formula & symmetry & system & functional & remark & result \\
\hline
indium gallium antimonide (InGa$_5$Sb$_6$) & R3 & - & DFT-r2SCAN & without LO-TO splitting & maximum zone-center phonon frequency (no LO-TO splitting) 221 cm⁻¹ \\
V$_2$Co$_3$Ni intermetallic & Cmmm & at 5 gigapascals & r²SCAN+rVV10 & - & N(E) within ~0.2 eV of E$_F$ 1.088 states/eV per atom \\
scandium silver selenide (ScAgSe$_2$) & R3m & uniaxial strain ∥ [0001]: +3% & MS-B86bl & - & elastic strain energy 5.712 meV per atom; uniaxial stress (tension positive) 2.563 GPa \\
CdMg$_2$SeTe$_2$ & Cmc2$_1$ & - & PET-OMAD-S (machine-learned potential) & - & ΔE$_f$ -0.8 eV atom⁻¹ \\
CaGeIr$_2$Si & I4mm & (100) plane strained biaxially by +1% & DFT-HSE06 & - & theoretical bandgap 0.0 eV \\
PbSSe$_2$TeZn$_3$ & Pm & - & r²SCAN+SOC & - & orientationally averaged effective hole mass (harmonic average) 0.588 m0; excess enthalpy over a mechanical mixture of Pm PbZn$_3$TeSe$_3$ and Pm PbZn$_3$TeS$_3$ -10.20 meV per atom \\
AlBa$_3$FO$_4$ & I4/mcm & - & DFT-r2SCAN & - & calculated density 5.762 g/cm^3; mean nearest-neighbour (NN) spacing 2.200 Å; a-axis lattice constant 7.223 Å; c-axis length 11.53 Å; mean first-shell distance at the Ba site 2.845 Å \\
RhIr$_4$Al$_5$ intermetallic & P4/mmm & - & LAK & - & ΔE$_f$ -1.1 eV atom⁻¹ \\
S$_8$SiSn$_3$ & P$\bar{4}$ & - & DFT-PBEsol & - & bulk modulus B 16 GPa \\
magnesium beryllium zinc telluride (MgBeZn$_2$Te$_4$) & R3m & - & MACE-MPA-0 (machine-learned potential) & - & frequency of the lowest Γ-point optical mode (negative values denote imaginary frequencies) 33.59 cm⁻¹ \\
Ta6MoW3 & Amm2 & - & DFT-r2SCAN & - & calculated density 16.93 g/cm^3; mean nearest-neighbour (NN) spacing 2.772 Å; a-axis lattice constant 4.581 Å; lattice parameter b 4.587 Å; c-axis length 16.18 Å; mean first-shell distance at the Ta site 2.960 Å \\
Mo$_2$IrRh intermetallic & P4/mmm & - & DFT-PBEsol & - & N(E) within ~0.4 eV of E$_F$ 0.622 states/eV per atom; highest Γ-point phonon frequency of the simulation cell 225.8 cm⁻¹; excess enthalpy over a mechanical mixture of P4/mmm MoIr and P4/mmm MoRh -5.147 meV per atom \\